Simulation summary

When hexagonal HfNiP (space group P$\bar{6}$m2) is calculated with hybrid DFT (HSE06) (remark: without LO-TO splitting), the highest phonon wavenumber at q = 0 (without LO–TO splitting) is 439 cm^-1.